DFT results

Within PBEsol, a (010) slab of Nb₂AsP (space group Imm2, No. 44) (8.5 Å film) is found to have a surface energy of 2.79 J m-2.
Within MACE-MPA-0 (machine-learned potential), the (11-20) surface of Pb2STe (space group R-3m) (4.4 Å film) is found to have a surface energy of 0.14 J m-2.
The (100) surface of YPt2Ga2 (space group I4/mmm) (8.3 Å film) was studied in PET-OMAD-S (machine-learned potential), where its surface energy equals 1.40 J m-2.
Within PBEsol, a (11-20) slab of In₂PSb (space group P3m1, No. 156) (8.7 Å film) is found to have a surface energy of 0.39 J m-2.
Within RPBE, a (100) slab of Al₃Ga₂Sb₅ (space group C2, No. 5) (19.4 Å film) (remark: doubtful: it includes the strain energy of another functional's geometry) is found to have a surface energy of 0.67 J m-2.
Within LDA, a (10-10) slab of V₃CN₂ (space group P-3m1, No. 164) (5.1 Å film) (remark: doubtful: it includes the strain energy of another functional's geometry) is found to have a surface energy of 2.71 J m-2.
A (100) slab of PtIrO₄ (space group Cmmm, No. 65) (9.7 Å film) was studied in MACE-MPA-0 (machine-learned potential), where its surface energy equals 0.88 J m-2.
Within PET-OMat-S (machine-learned potential), the (11-20) surface of Al3NPAs (space group P3m1) (7.3 Å film) is found to have a surface energy of 0.33 J m-2.
Within LDA, the (001) surface of Fe4Co (space group I4/mmm) (14.1 Å film) (remark: doubtful: it includes the strain energy of another functional's geometry) is found to have a surface energy of 3.38 J m-2.
A (11-20) slab of Pb₂SSe (space group R-3m, No. 166) (4.3 Å film) was studied in PET-MAD-S 1.6 (machine-learned potential), where its surface energy equals 0.22 J m-2.
A (010) slab of CoFeB₂ (space group Pmc2₁, No. 26) (11.7 Å film) was studied in MACE-MPA-0 (machine-learned potential), where its surface energy equals 2.95 J m-2.
Within r²SCAN, a (110) slab of ZrGeTe₄ (space group Cmc2₁, No. 36) (11.5 Å film) (remark: doubtful: it includes the strain energy of another functional's geometry) is found to have a surface energy of 0.58 J m-2.
Within MACE-MPA-0 (machine-learned potential), a (001) slab of MnS₂ (space group Pa-3, No. 205) (5.4 Å film) is found to have a surface energy of 0.67 J m-2.
Within r²SCAN, the (11-20) surface of Al2PAs (space group P3m1) (3.9 Å film) (remark: doubtful: it includes the strain energy of another functional's geometry) is found to have a surface energy of 0.73 J m-2.
A (100) slab of TiLaSi₂ (space group Pmn2₁, No. 31) (3.7 Å film) was studied in PBEsol, where its surface energy equals 1.34 J m-2.
Within RPBE, a (001) slab of pyrite-type Bi₂Pt (space group Pa-3, No. 205) (10.1 Å film) (remark: doubtful: it includes the strain energy of another functional's geometry) is found to have a surface energy of 0.50 J m-2.
Within revPBE, a (010) slab of AlMo₃ (space group Immm, No. 71) (6.6 Å film) (remark: doubtful: it includes the strain energy of another functional's geometry) is found to have a surface energy of 2.32 J m-2.
A (10-10) slab of AlN (13.6 Å film) was studied in BLYP (remark: doubtful: it includes the strain energy of another functional's geometry), where its surface energy equals 2.21 J m-2.
A (10-10) slab of CuCo (space group P-3m1, No. 164) (4.3 Å film) was studied in PBEsol, where its surface energy equals 2.16 J m-2.
A (11-20) slab of WTaN₂ (space group P3m1, No. 156) (4.5 Å film) was studied in PBEsol (remark: doubtful: the cells may differ in a second way, such as a distortion that only some of them made, so their differences needn't come from the stated change), where its surface energy equals 1.59 J m-2.
Within PBEsol+D3, a (010) slab of AlGa₂PAs₂ (space group Imm2, No. 44) (11.9 Å film) is found to have a surface energy of 0.84 J m-2.
A (100) slab of CuNi₃ (space group I4/mmm, No. 139) (3.5 Å film) was studied in MEAM (force field), where its surface energy equals 1.73 J m-2.
A (100) slab of SnSiO₄ (space group P-42₁m, No. 113) (9.1 Å film) was studied in PET-MAD-S 1.6 (machine-learned potential), where its surface energy equals 1.08 J m-2.
A (100) slab of Ti₂CN (space group Pmmn, No. 59) (9.0 Å film) was studied in PBEsol, where its surface energy equals 3.55 J m-2.